Computed values

Q: What does r2SCAN give for BaBiAsB₂O₇ (#146) (remark: doubtful: the cell and its end members may not have kept one structure)?
A: The energy of mixing from BaAs2B2O7 and BaBi2B2O7 in the R32 structure is -4.701 meV/atom.

Q: What does HSE06+BSE give for NaCaAsO₄ (#82)?
A: The binding energy of the lowest direct exciton is 1.677 eV and the refractive index at 589 nm with excitons is 1.666.

Q: What does PBEsol give for TiNiSi (P63mc)?
A: The elastic constant C33 is 250.3 GPa, the elastic constant C44 is 113.2 GPa, the Drude plasma energy (mean over directions) is 1.577 eV, the Drude plasma energy (in the basal plane) is 1.750 eV, the Drude plasma energy (along c) is 1.158 eV and the resistivity times mean free path, ρλ (mean over directions) is 42.62 10⁻¹⁶ Ω m².

Q: What does PBEsol give for Ti₆CoSe₂ (#189)?
A: The bulk modulus is 150 GPa.

Task: estimate the HSE06 result for BaZnCu (P-6m2) (on the lattice of BaAuCu).
Answer: calculated band gap 0.00 eV

Q: What does r2SCAN give for Al₄TiO₈ (#12)?
A: The formation energy is -3.29 eV per atom.

Task: estimate the r2SCAN result for Cu2SiS2Te (Imm2) (at 12 GPa).
Answer: volume 17.8 Å³ per atom

Task: estimate the r2SCAN result for BaSrHf₂O₆ (#146) (strained +1.5% in shear between [0001] and [11-20]).
Answer: calculated band gap 5.11 eV